First-principles data

formula & system & method & remark & result \\
\hline
RuHCl3(ads) → RuCl3(ads) + H(ads) on Al-terminated RuAl(100) & - & harmonic transition-state theory on RPBE//rev-vdW-DF2 & a bond is so stretched that an adsorbate may be little more than its pieces & log₁₀(k_−1/s⁻¹), reverse step, per site with θ = 1 for each reacting adsorbate, T = 300 °C 7.4 \\
unsupported 8-cation-layer HfO$_{2}$ (111) slab cleaved from the monoclinic P21/c phase & F substituted for O at 2 F per O, 4 O replaced per 49 Å² on each face & r2SCAN+rVV10 & not checked against measurements & relative change in interlayer spacing from the bulk value for cation layers 1 and 2 (layer 1 at the surface, mean of the two faces) 2.8 %; relative change in interlayer spacing from the bulk value for cation layers 2 and 3 (layer 1 at the surface, mean of the two faces) 0.0 %; relative change in interlayer spacing from the bulk value for cation layers 3 and 4 (layer 1 at the surface, mean of the two faces) 0.0 %; relative change in interlayer spacing from the bulk value for cation layers 4 and 5 (layer 1 at the surface, mean of the two faces) 0.0 % \\